Formula & Space group & System & Method & Remark & Result \\
\hline
LaFeCoB₂ & I4̄m2, tetragonal & neutral Fe on the Co site, 25-atom cell & r²SCAN & - & average DOS within approximately ±0.4 eV of the Fermi level 0.660 states/eV per atom \\
ScPtGa & Pnma & Zr substituting for Sc, 1 in 8 & GGA-PBEsol & - & average DOS within approximately ±0.4 eV of the Fermi level 0.533 states/eV per atom \\
Sc₃NiZn₂ & C2/m, monoclinic & Pt dopant on a Ni site, 1 in 4 & r2SCAN+rVV10 & - & average DOS within approximately ±0.4 eV of the Fermi level 0.649 states/eV per atom \\
Nb₄Sn₃ & I4/mmm, tetragonal & - & vdW-DF3-opt2 & - & average DOS within approximately ±0.4 eV of the Fermi level 0.591 states/eV per atom \\
Mg2Cd3AgCu2 & C222 & - & HSE & - & average DOS within approximately ±0.4 eV of the Fermi level 0.234 states/eV per atom \\
CaCoRuP₂ & F222, orthorhombic & - & SOGGA11 & - & average DOS within approximately ±0.4 eV of the Fermi level 0.496 states/eV per atom \\
B20 PtAl & P213 & - & rev-vdW-DF2 & doubtful & average DOS within approximately ±0.4 eV of the Fermi level 0.199 states/eV per atom \\
TaNb₂WS₈ & Pmm2, orthorhombic & As dopant on a S site (next to 1 Nb and 2 Ta), 1 in 16 & GAM & - & average DOS within approximately ±0.4 eV of the Fermi level 0.558 states/eV per atom \\
Sc4AgZn & P4/mmm & - & HISS & - & average DOS within approximately ±0.4 eV of the Fermi level 0.891 states/eV per atom \\
ordered Hf₀.₂₅Zr₀.₅Ti₀.₂₅Si₂ & Amm2, orthorhombic & - & WC & - & average DOS within approximately ±0.4 eV of the Fermi level 0.308 states/eV per atom \\
Hf₄Zr₂C₃N₃ & Pmm2, orthorhombic & neutral vacancy on the Hf sublattice (site 3 of 4), 24-atom cell & r²SCAN & - & average DOS within approximately ±0.4 eV of the Fermi level 0.166 states/eV per atom \\
MgAu₆Zn₅ & C2/m, monoclinic & - & r2SCAN+D3(BJ) & - & average DOS within approximately ±0.4 eV of the Fermi level 0.222 states/eV per atom \\
CaPd₆Sn₆ & C2/m, monoclinic & Sb dopant on a Sn site (site 2 of 3), 1 in 12 & GGA-PBEsol & - & average DOS within approximately ±0.4 eV of the Fermi level 0.415 states/eV per atom \\
YZrB₄ & P6/mmm, hexagonal & neutral Zr on the Y site, 24-atom cell & GGA-PBEsol & - & average DOS within approximately ±0.4 eV of the Fermi level 0.189 states/eV per atom \\
C40 TaSi2 & P6422 & - & vdW-DF-cx & - & average DOS within approximately ±0.4 eV of the Fermi level 0.300 states/eV per atom \\
TaMo3Se6Te2 & P-6m2 & - & r2SCAN+rVV10 & - & average DOS within approximately ±0.4 eV of the Fermi level 0.263 states/eV per atom \\
V9Zn2Si16 & P1 & close pair & DFT-LDA & - & average DOS within approximately ±0.4 eV of the Fermi level 0.469 states/eV per atom \\
Pd₅Au & C2/m, monoclinic & - & GGA-PBEsol & - & average DOS within approximately ±0.4 eV of the Fermi level 1.562 states/eV per atom \\
La₄Pt & I4/m, tetragonal & Ag dopant on a Pt site, 1 in 5 & GGA-PBEsol & - & average DOS within approximately ±0.4 eV of the Fermi level 1.290 states/eV per atom \\
Ba₄BiTeO & P2₁/m, monoclinic & neutral vacancy on the Ba sublattice (14-fold site), 28-atom cell & GAM & - & average DOS within approximately ±0.4 eV of the Fermi level 0.493 states/eV per atom \\
La₆AsP₂Te₃ & P1̄, triclinic & - & SCAN+rVV10 & - & average DOS within approximately ±0.4 eV of the Fermi level 0.400 states/eV per atom \\
Ni3In & Pm-3m & Ru substituting for In, 12.5% Ru & optB86b-vdW & - & average DOS within approximately ±0.4 eV of the Fermi level 1.176 states/eV per atom; total spin moment per cell 0.012 μ_B; largest local magnetic moment (spin contribution) 0.001 μ_B \\
Ta₇Mo & Cmmm, orthorhombic & Hf dopant on a Ta site (next to 8 Ta), 3.57% Hf & HSE & - & average DOS within approximately ±0.4 eV of the Fermi level 0.965 states/eV per atom \\
WRuCu2Al6 & Amm2 & neutral Ru-on-Al antisite (site 3 of 6), 30-atom cell & optB88-vdW & - & average DOS within approximately ±0.4 eV of the Fermi level 0.419 states/eV per atom \\
Au₄In₃Sb & Pmm2, orthorhombic & - & HSE & - & average DOS within approximately ±0.4 eV of the Fermi level 0.295 states/eV per atom \\
HfFeCoGa & F4̄3m, cubic & - & r2SCAN+rVV10+SOC & - & average DOS within approximately ±0.4 eV of the Fermi level 0.297 states/eV per atom \\
NbWMo₂Te₈ & Pm, monoclinic & Sb dopant on a Te site (site 7 of 8), 1 in 32 & rVV10 & - & average DOS within approximately ±0.4 eV of the Fermi level 0.410 states/eV per atom \\
FeNbF₆ & Fm3̄m, cubic & vanadium dopant on a Nb site, 1 in 4 & DFT-LDA & - & average DOS within approximately ±0.4 eV of the Fermi level 0.628 states/eV per atom; spin polarization near the Fermi level -52.38 %; total spin moment per cell 16.18 μ_B; largest local magnetic moment (spin contribution) 3.661 μ_B \\
ordered Hf₀.₈₇₅Ti₀.₁₂₅C & C2/m, monoclinic & - & r2SCAN+SOC & - & average DOS within approximately ±0.4 eV of the Fermi level 0.126 states/eV per atom \\
Mg₂ScPd₃ & P4/mmm, tetragonal & neutral vacancy on the Pd sublattice (next to 4 Mg, 6 Pd and 4 Sc), 24-atom cell & WC & - & average DOS within approximately ±0.4 eV of the Fermi level 0.477 states/eV per atom \\
Cu₂ZnO₃ & Pmmn, orthorhombic & - & WC & - & average DOS within approximately ±0.4 eV of the Fermi level 0.344 states/eV per atom \\
Y₅BSe₄ & I4/m, tetragonal & neutral vacancy on the Y sublattice (next to 2 B and 4 Se), 40-atom cell & optB88-vdW & - & average DOS within approximately ±0.4 eV of the Fermi level 0.313 states/eV per atom \\